Calculated properties

Within PBE, the (10-10) surface of YF3 [P-3m1] (10.2 Å film) is found to have a surface energy per unit area of 0.4 J m-2. hexagonal La2O3 (11-20) (film 5.9 angstroms in thickness) was studied in PBE (remark: doubtful: it includes the strain energy of another functional's geometry), where its surface energy per unit area equals 1.0 J m-2. WP2 (010) [Cmc21, No. 36] (film 22.4 angstroms in thickness) was studied in PBEsol (remark: doubtful: it includes the strain energy of another functional's geometry), where its surface energy per unit area equals 1.7 J m-2. FeTi2S4 (001) [C2/m, No. 12] (film 10.0 angstroms in thickness) was studied in PET-OMat-S (machine-learned potential), where its surface energy per unit area equals 1.5 J m-2. hcp Al (11-20) (film 21.5 angstroms in thickness) was studied in PBEsol (remark: doubtful: it includes the strain energy of another functional's geometry), where its surface energy per unit area equals 1.1 J m-2. Experimentally, Al (Fm-3m) has a mean surface energy of 1.08 J/m² (at the melting point). CdHgTe2 (11-20) [R3m, No. 160] (film 4.7 angstroms in thickness) was studied in rSCAN (remark: doubtful: it includes the strain energy of another functional's geometry), where its surface energy per unit area equals 0.2 J m-2. Within PET-OMat-S (machine-learned potential), B1 InN (110) (film 8.2 angstroms in thickness) is found to have a surface energy per unit area of 1.4 J m-2. Ru3Ga (0001) [P63/mmc, No. 194] (film 8.6 angstroms in thickness) was studied in optB88-vdW (remark: doubtful: it includes the strain energy of another functional's geometry), where its surface energy per unit area equals 1.7 J m-2.